Calculated properties

formula	system	functional	remark	shift of the vacuum level from the unmodified surface (against the potential deep in the slab) [eV]
initially bare wurtzite ZnO(10$\bar{1}$0) after replacing 4.5 O per nm² by 2 Cl apiece	1.34 nm² surface cell	rev-vdW-DF2//r2SCAN+rVV10	a rebuilt layer, which a real surface needn't reach	0.61